Computed values

a-HfO2 functionalized with OH at 6.7 groups/nm², C atom (bonded to 3 H and N; one of 6 alike) of intact adsorbed HfCp(NMe2)3, adsorbate coverage of 0.84 per nm² by HSE06 ΔSCF on r²SCAN+rVV10 geometries (remark: not checked against measurements; one small patch, and a learned potential made the glass; at best metastable, as a reacted form is lower; a bond of the surface opens) → C 1s BE shift with respect to C attached to 3 H and one N in the free CpHf(NMe2)3 molecule -0.53 eV
β-Si3N4(0001) (6.0 NH2/nm², 6.0 NH/nm²), C atom (in C12H29N3Ta; bonded to 2 H, N and C; one of 4 alike) of the adsorbed product of the step N-H* + Ta(NtBu)(NEt2)3 → N-Ta(NtBu)(NEt2)2* + HNEt2, adsorbate coverage of 0.67 per nm² by PBEsol ΔSCF on r²SCAN+rVV10 geometries (remark: not checked against measurements; the product may have lower forms) → core-level C 1s binding-energy shift (relative to C bonded to 2 H, N and C in gaseous Ta(NtBu)(NEt2)3, a mean over 6 such atoms) -0.84 eV
a-Ta2O5 functionalized with OH at 4.7 groups/nm², C atom (in C4H10Al; bonded to 2 H, C and Al; one of 2 alike) of the adsorbed product of the step O-H* + AlEt3 → O-AlEt2* + C2H6, adsorbate coverage of 0.79 per nm² by HSE06 ΔSCF on r²SCAN+rVV10 geometries (remark: not checked against measurements; one small patch, and a learned potential made the glass; the surface is metastable, as it has a lower form; the product may have lower forms) → ΔBE(C 1s) vs. C bonded to 2 H, C and Al in AlEt3(g) -1.87 eV
α-cristobalite SiO2(101) with 4.9 single silanols per nm², C atom (in C12H29O4Zr; bonded to 3 H and C; one of 8 alike) of reacted Zr(OiPr)4 (turned into C12H29O4Zr (with H from the slab, on O)), coverage 0.61 per nm² by PBEsol ΔSCF on r²SCAN+rVV10 geometries (remark: not checked against measurements; other products may be lower) → core-level C 1s binding-energy shift (relative to C bonded to 3 H and C in gaseous Zr(OiPr)4) -0.37 eV
4H-silicon carbide, substitutional titanium on the silicon site paired with interstitial oxygen, 4H polytype, charge -2, on the Si site with 4 C at 1.88 to 1.89 Å, atom: C with 3 Si at 1.82 to 1.90 Å and 1 Ti at 2.06 Å, 2.1 Å from the defect by r²SCAN ΔSCF (remark: such values missed their lab check) → ΔEB(C 1s) relative to the same site in the perfect lattice -1.69 eV, ΔEB(C 1s) relative to the perfect-crystal C site average -1.72 eV, initial-state component of the carbon 1s XPS chemical shift, referenced to the same crystallographic site in the defect-free host -1.53 eV, screening contribution to the C 1s binding-energy shift with respect to the corresponding site in the pristine crystal -0.16 eV
bare W(110), C atom (in CH3; bonded to 3 H, and to 3 W of the surface; one of 3 alike) of the adsorbed product of the step AlMe* → Al* + Me* (earlier: AlMe3 monomer dissociates at its bond to Me, then the fragment gives Me to the face), coverage 0.88 per nm² by PBEsol ΔSCF on r²SCAN+rVV10 geometries (remark: not checked against measurements; the product may have lower forms) → vacuum-referenced C 1s BE shift (adsorbate-free substrate's work function added) from the vapor-phase AlMe3 value for C with bonds to 3 H and Al -0.09 eV
pristine monoclinic ZrO2(-111), C atom (bonded to H and 3 F) of intact adsorbed CHF3, adsorbate coverage of 0.75 per nm² by HSE06 ΔSCF on r²SCAN+rVV10 geometries (remark: not checked against measurements; less sure, as electrons probably drifted into a level that the hole pulls down) → C 1s XPS peak shift on the binding-energy scale (zero at C bonded to H and 3 F in gas-phase CHF3) -1.16 eV
HZO (HfZrO4) (space group No. 7), substitutional carbon on the oxygen site paired with substitutional titanium on the hafnium site, polar orthorhombic phase, Hf and Zr in alternate (001) planes, charge +2, on the O site with 2 Hf at 2.04 to 2.13 Å and 1 Zr at 2.17 Å, atom: C with 2 O at 1.46 to 1.48 Å, 1 Ti at 1.98 Å and 1 Hf at 2.32 Å, part of the defect by HSE06 ΔSCF on r²SCAN geometries (remark: such values missed their lab check) → ΔEB(C 1s) relative to C_O (q = -2) 5.75 eV